DFT results

HSE06 hybrid DFT gives LiRhF4 [Cmmm] (-1.2% uniaxial strain along [010]) a lowest Γ-point phonon frequency excluding acoustic modes (imaginary reported as negative) of 71.01 1/cm. DFT (PBEsol) predicts that La2Cu3Ge [Pmm2] has a lowest Γ-point phonon frequency excluding acoustic modes (imaginary reported as negative) of 69.36 1/cm, a λ of 0.533 and an electron mean free path λ (300 K) of 4.011 nm.